Q: What does DFT (LDA) give for an ultrathin sheet of BiSSbTe2 (two layers, parallel, Te over Te) (remark: doubtful)?
A: The electron affinity is 5.82 eV.

Task: estimate the rev-vdW-DF2 result for an ultrathin sheet of tungsten disulphide (two layers, turned 180°, S over W).
Answer: electron affinity 4.05 eV

Task: estimate the r2SCAN+D3(BJ) result for an ultrathin sheet of cadmium(II) chloride (two layers, turned 180°, Cl over Cd).
Answer: electron affinity 3.89 eV

Task: estimate the PBE+D3(BJ) result for an ultrathin sheet of platinum(IV) sulfide (two layers, parallel, S over Pt).
Answer: electron affinity 4.67 eV

Task: estimate the DFT-PBE result for an ultrathin sheet of molybdenum ditelluride (two layers, turned 180°, Te over Mo).
Answer: electron affinity 3.84 eV

Task: estimate the DFT (LDA) result for a sheet of ZrS2 (two layers, parallel, S over a deeper S).
Answer: electron affinity 5.85 eV

Q: What does DFT (r2SCAN) give for a sheet of WTe2 (two layers, parallel, Te over Te)?
A: The electron affinity is 3.61 eV.

Q: What does DFT (r2SCAN) give for an ultrathin sheet of molybdenum disulphide (two layers, parallel, S over Mo) (remark: doubtful)?
A: The electron affinity is 4.29 eV.